Calculated properties

r2SCAN+rVV10 shifted to the HSE06 gap predicts that C22H24Eu2O16 (space group P-1) has a calculated offset of the absorption onset above the band gap of 0.05 eV, a lowest photon energy with direct absorption coefficient α_dir ≥ 10 μm⁻¹ of 5.89 eV, a coefficient of direct absorption for 589 nm light of 0.00 per μm and a photovoltaic efficiency limit of a 0.5 μm film from direct optical transitions of 10.7 %.